DFT results

[LDA] In2GaP3 (P3m1), neutral P interstitial, 24-atom cell: computed HOMO-LUMO gap = 0.000 eV
[PBEsol0] Mg3Zn3S5Se (P3m1), antimony substituting for zinc (site 1 of 3), substituted fraction x = 1/12: computed HOMO-LUMO gap = 1.234 eV, largest local magnetic moment (spin contribution) = 0.259 μB
[rev-vdW-DF2] 3R-MoTe2, iron substituting for molybdenum, doped with 25% iron: computed HOMO-LUMO gap = 0.000 eV
[PBE] LaAlSi (I4_1md), neutral lanthanum-on-aluminum antisite defect, calculated in a cell of 30 atoms: computed HOMO-LUMO gap = 0.000 eV